Simulation summary

Task: estimate the DFT (r2SCAN) result for WC-type zirconium monotelluride (-1.5% uniaxial deformation along [1-100]).
Answer: D(E) averaged from about 0.2 eV below to about 0.2 eV above EF 0.138 states/eV per atom, energy relative to the unstrained structure 1.661 meV/atom and uniaxial stress σ (positive in tension) -1.498 GPa

Task: estimate the hybrid DFT (HSE06) result for Mn3Si (space group Pm-3n) (on the lattice of Mo3Si).
Answer: D(E) averaged from about 0.2 eV below to about 0.2 eV above EF 0.410 states/eV per atom, spin polarization P close to the Fermi level -58.09 % and largest on-site spin moment 3.928 Bohr magnetons
Experiment gives unstrained Mn3Si (DO3, Fm-3m) an ordered moment of 1.7 μB (for Mn, B site, neutron diffraction).

Task: estimate the DFT (r2SCAN) result for Cu3BS4 (space group I-42m).
Answer: D(E) averaged from about 0.2 eV below to about 0.2 eV above EF 0.606 states/eV per atom

Task: estimate the WC result for YAgAl (space group P-62m).
Answer: D(E) averaged from about 0.2 eV below to about 0.2 eV above EF 0.630 states/eV per atom